At the PBEsol level, the band of the antisymmetric Mo-O stretch of O bonded to Mo (one mode per cell) at the reacting site after the step Si-H* + MoO2Cl2 → Si-MoO2Cl* + HCl on H-passivated Si0.5Ge0.5(100)-2×1 surface with one H atom per dimer atom (lateral cell size 1.2 nm²) (remark: not checked against measurements; one random arrangement of the alloy; the product may have lower forms) shows an infrared intensity per cell for polarization perpendicular to the surface of 9.7 km/mol.